crystal  symmetry  case  method  remark  result
LiZn  Pm-3m, cubic  (110) surface plane, d_slab = 6.4 Å  PBE+D3(BJ)  -  DOS within ~0.2 eV of EF 0.338 states/eV per atom
6R-tantalum disulphide  -  -  PBEsol  -  DOS within ~0.2 eV of EF 0.544 states/eV per atom
Ni2Pd3PtSi3  Amm2, orthorhombic  -  r²SCAN  -  DOS within ~0.2 eV of EF 0.205 states/eV per atom
C3HfNbTa  Imm2, orthorhombic  (010) surface plane, d_slab = 9.0 Å  PBE  -  DOS within ~0.2 eV of EF 0.227 states/eV per atom
bcc molybdenum  -  (110) surface plane, d_slab = 6.7 Å  LDA (VWN)  -  DOS within ~0.2 eV of EF 1.031 states/eV per atom
C3Nb2Ta  I4/mmm, tetragonal  (001) surface plane, d_slab = 13.4 Å  LDA  -  DOS within ~0.2 eV of EF 0.320 states/eV per atom
Mo4W3  C2/m, monoclinic  (001) surface plane, d_slab = 15.7 Å  PBE  -  DOS within ~0.2 eV of EF 0.736 states/eV per atom
ordered Ga0.5Al0.5  Aem2, orthorhombic  (100) surface plane, d_slab = 13.7 Å  LDA (VWN)  doubtful  DOS within ~0.2 eV of EF 0.247 states/eV per atom
C2MnNb  P6_3/mmc, hexagonal  (10-10) surface plane, d_slab = 9.8 Å  r²SCAN  doubtful  DOS within ~0.2 eV of EF 0.553 states/eV per atom
AgAu2HfZr5  Fmm2, orthorhombic  -  PBEsol  -  DOS within ~0.2 eV of EF 0.583 states/eV per atom
O5RuW  Amm2, orthorhombic  (010) surface plane, d_slab = 3.9 Å  LDA  doubtful  DOS within ~0.2 eV of EF 0.254 states/eV per atom
CHf2N  P-3m1, trigonal  -  LDA  -  DOS within ~0.2 eV of EF 0.288 states/eV per atom; average Fermi velocity 5.513 10⁵ m/s